First-principles data

(100) germanium with a 2×1 dimer reconstruction and every dimer atom singly Br-terminated, etch step (*Ge)GeBr3 + HCl(g) → *GeH + GeBr3Cl(g) (HCl breaking the last Ge-Ge back bond; once the site has reacted with 2 Br2), periodic slab with a lateral area of 1.28 nm²; HSE06-D3(BJ)//r2SCAN+rVV10 (remark: not checked against measurements; includes the strain of a crowded layer); adsorption energy of the pre-reaction complex (negative if exothermic) -0.21 eV